[DD-r2SCAN] baddeleyite-type hafnium oxide, vacancy–silicon complex (V_O–Si_Hf), O sublattice position coordinated by 3 Hf atoms, mean separation 2.08 Å, total spin magnetization 0 μB (charge state 0), 1 μB (charge state -1) (remark: one vibration describes it poorly; such values missed their lab check): S (q = 0, from the q = -1 geometry) = 23, effective mode energy in charge state 0, one-dimensional 0/-1 configuration coordinate = 50 meV, S (q = -1, from the q = 0 geometry) = 55, effective mode energy in charge state -1, one-dimensional 0/-1 configuration coordinate = 26 meV
[HISS] sapphire (alumina), hydrogen–zinc complex (H_i–Zn_Al), net magnetization 0 μB (q = 0), 1 μB (q = -1), metastable geometry for q = 0 (remark: one charge is never the lowest (negative U); one vibration describes it poorly; such values missed their lab check): S (q = 0, from the q = -1 geometry) = 25, effective mode energy in charge state 0, one-dimensional 0/-1 configuration coordinate = 197 meV, effective mode energy in charge state -1, one-dimensional 0/-1 configuration coordinate = 57 meV
[HISS] monoclinic zirconia, nitrogen-for-oxygen substitution, O sublattice position coordinated by 3 Zr atoms, mean separation 2.09 Å, total spin magnetization 0 μB (charge state +1), 1 μB (charge state 0) (remark: one charge is never the lowest (negative U); a lower electronic state was found; one vibration describes it poorly; such values missed their lab check): S (q = +1, from the q = 0 geometry) = 32, effective mode energy in charge state +1, one-dimensional +1/0 configuration coordinate = 83 meV, effective mode energy in charge state 0, one-dimensional +1/0 configuration coordinate = 41 meV
[DFT (r2SCAN)] alpha-quartz silica (space group P3221), germanium–carbon complex (Ge_Si–C_Si), net spin moment: 1 μB for charge +1, 0 μB for charge 0 (remark: one vibration describes it poorly; from an extrapolated curve; such values missed their lab check): S (q = +1, from the q = 0 geometry) = 49
[hybrid DFT (HSE06)] diamond cubic silicon, oxygen–indium complex (O_i–In_Si), net spin moment: 1 μB for charge 0, 0 μB for charge -1 (remark: the pair isn't bound at some charges; one vibration describes it poorly; from an extrapolated curve; such values missed their lab check): S (q = 0, from the q = -1 geometry) = 13
[DFT (r2SCAN)] β-gallium oxide (space group C2/m), oxygen–hydrogen complex (O_i–H_i), net spin moment: 0 μB for charge +1, 1 μB for charge 0 (remark: a lower electronic state was found; one charge is never the lowest (negative U); one vibration describes it poorly; from an extrapolated curve; such values missed their lab check): S (q = 0, from the q = +1 geometry) = 110
[HISS] 4H-silicon carbide (space group P63mc), hydrogen–arsenic complex (H_i–As_Si), k-type Si site, M = 0 μB (q = +2), M = 1 μB (q = +1), metastable structure at q = +2 (remark: one charge is never the lowest (negative U); the pair isn't bound at some charges; one vibration describes it poorly; from an extrapolated curve; such values missed their lab check): S (q = +1, from the q = +2 geometry) = 21
[DD-r2SCAN] boron nitride (space group F-43m), native boron interstitial, net spin moment: 0 μB for charge +3, 1 μB for charge +2 (remark: one charge is never the lowest (negative U); one vibration describes it poorly; such values missed their lab check): S (q = +3, from the q = +2 geometry) = 22, effective mode energy in charge state +3, one-dimensional +3/+2 configuration coordinate = 99 meV, effective mode energy in charge state +2, one-dimensional +3/+2 configuration coordinate = 78 meV, PL FWHM (0 K, hole capture, initial charge +2) = 0.59 eV